Calculated properties

At the r2SCAN level, the lithium palladium fluoride Li$_2$PdF$_5$ (Cmcm) shows a largest spin moment within a sphere of 0.50 μB.

At the r2SCAN+rVV10 level, the rubidium calcium cerium sulfide Rb$_2$CaCe$_2$S$_6$ (C2/m) shows a mean Bader charge (Rb) of 0.82 e, a mean Bader charge (Ca) of 1.52 e, a mean Bader charge (Ce) of 1.97 e and a mean Bader charge (S) of -1.19 e.

At the r2SCAN level, Ca3MgAu2 (Immm) shows an electrons per atom (filled shells, Au 5d) of 9.9 and a band centre from the Fermi level (filled shells, Au 5d) of -4.74 eV.

According to r2SCAN, the yttrium gold antimonide YAuSb (P6$_3$/mmc) has a formation energy of -0.99 eV per atom.

At the r2SCAN+U level, AgCoO3 (P-1) shows a nearest neighbours (Co–O) of 1.87 Å and a nearest neighbours (Ag–O) of 2.00 Å.

According to r2SCAN, the Sr-Ir-In compound SrIrIn (Pnma) has a volume of 23.8 Å³ per atom.

According to r2SCAN+U, the barium manganese niobium oxide Ba$_2$MnNbO$_6$ (I4/mmm) has an elastic constant (C11) of 321 GPa, an elastic constant (C12) of 96.2 GPa, an elastic constant (C13) of 90.3 GPa, an elastic constant (C33) of 171 GPa, an elastic constant (C44) of 91.5 GPa and an elastic constant (C66) of 89.0 GPa.

At the r2SCAN level, the platinum antimonide Pt$_2$Sb (Cmc2$_1$) shows a unscreened plasma energy of free electrons of 4.84 eV, a least unscreened plasma energy over polarisations of 3.89 eV, a lowest plasmon of 20.65 eV, a plasmonic quality −ε1/ε2 at 633 nm of 0.16, a sunlight absorbed by an opaque piece of 34 % and a daylight through a 10 nm film of 13 %.

According to r2SCAN+rVV10, the Sr-Ir-Al compound Sr$_2$IrAl (R3m) has a states at the Fermi level of 0.62 per eV per atom.

At the r2SCAN+rVV10 level, Y$_8$GeSb$_4$Se$_3$ (R$\bar{3}$m) shows a plasma frequency of 3.48 eV, a rms Fermi velocity of 7.23 ×10⁵ m/s, a resistivity times mean free path of 29.5 ×10⁻¹⁶ Ω m², a lowest plasma frequency of 3.44 eV, a highest plasma frequency of 3.50 eV and a resistivity times mean free path along best axis of 29.2 ×10⁻¹⁶ Ω m².

At the r2SCAN level, strontium carbonate (C2/m) shows a field gradient Vzz (C) of 3.11 ×10²¹ V/m² and a field gradient's asymmetry (C) of 0.09.

At the r2SCAN level, strontium hexafluorozirconate (Cmme) shows a mean Bader basin volume (Sr) of 16.7 Å³, a mean Bader basin volume (Zr) of 9.2 Å³ and a mean Bader basin volume (F) of 14.0 Å³.

According to r2SCAN, the La-Cu-Ag-Sn compound La$_2$Cu$_3$AgSn$_4$ (P$\bar{4}$m2) has an absorption of a small sphere in water (400 to 700 nm) of 16 μm²/μm³ and an absorption of a small sphere in water (700 to 1350 nm) of 6.8 μm²/μm³.

At the r2SCAN level, the V-Cr-Ga compound V$_4$CrGa (C2/m) shows an electrons per atom (filled shells, V 3d) of 3.9, a band centre from the Fermi level (filled shells, V 3d) of -1.61 eV, an electrons per atom (filled shells, Cr 3d) of 5.1, a band centre from the Fermi level (filled shells, Cr 3d) of -1.94 eV, an electrons per atom (filled shells, Ga 4s) of 1.2 and a band centre from the Fermi level (filled shells, Ga 4s) of -7.42 eV.

At the r2SCAN shifted to the HSE06 gap level, Ba$_3$(Te$_2$O$_5$)(TeO$_3$)Br$_2$ (Pnma) shows a refractive index at 589 nm (along a) of 1.94, a refractive index at 589 nm (along b) of 2.00 and a refractive index at 589 nm (along c) of 1.94.

At the r2SCAN level, the Sc-Pd-Au compound ScPd$_6$Au (P4/mmm) shows a permittivity at 633 nm (ε1) of 3.8 and a permittivity at 633 nm (ε2) of 18.